[transition-state theory on r2SCAN+rVV10 (no better than guessing on published processes)] bare Mo(110) against β-Si3N4(0001) with OH and NH densities of 6.0 and 6.0 nm⁻², initial uptake of MoCl5 after the inhibitor acetylacetone (enol) (100 Pa; a full layer wherever it stays), precursor partial pressure 10 Pa (remark: this method missed its lab check on sticking probabilities; first steps on ideal surfaces, not a film's selectivity; the limits are for a further step that takes 1 s or no time; the slab has a lower form; this approach missed its lab check on selectivity; uptake on Mo(110) is rough; uptake on hydroxylated Si3N4 may be too high): lower-bound log₁₀ uptake-rate ratio, Mo(110)/hydroxylated Si3N4, at 250 °C = 0.0, lower-bound log₁₀ uptake-rate ratio, Mo(110)/hydroxylated Si3N4, at 400 °C = -1.7, lower-bound log₁₀ uptake-rate ratio, Mo(110)/hydroxylated Si3N4, at 550 °C = -3.9, upper bound on log10 of the Mo(110):hydroxylated Si3N4 uptake-rate ratio at 250 °C = 4.8, upper bound on log10 of the Mo(110):hydroxylated Si3N4 uptake-rate ratio at 400 °C = 4.8, upper bound on log10 of the Mo(110):hydroxylated Si3N4 uptake-rate ratio at 550 °C = 4.1